| Compound | Space group | Case | Method | Remark | Result |
|---|---|---|---|---|---|
| monoclinic hafnium oxide | - | Nb_Hf-Mg_Hf complex, charge -2, spin 1/2, about C1 symmetry, nucleus: Hf with 7 O at 1.99 to 2.28 Å, 3.38 Å from the atom with the most spin | PBEsol on HSE06 geometries | - | integrated spin magnetization in the atom's Voronoi volume 0.015 electrons |
| diamond cubic silicon | - | Se_Si-B_Si complex, charge 0, spin 1/2, about Cs symmetry, nucleus: Si with 3 Si at 2.34 to 2.35 Å and 1 Se at 2.51 Å, 4.02 Å from the atom with the most spin | hybrid DFT (HSE06) | probably depends on the cell's size | integrated spin magnetization in the atom's Voronoi volume 0.096 electrons; net s-electron spin within the atom's projector augmented-wave sphere 0.003 electrons; Np↑ − Np↓ in the atom's PAW sphere 0.031 electrons; atomic d spin population ρd (PAW sphere) 0.001 electrons |
| 4H-SiC | P63mc | Tc on Si's site, 4H polytype, charge 0, spin 1/2, on the quasi-cubic site of Si, about C1 symmetry, nucleus: Si with 4 C at 1.88 to 1.90 Å, 3.04 Å from the atom with the most spin | r²SCAN on HSE06 geometries | - | integrated spin magnetization in the atom's Voronoi volume 0.008 electrons |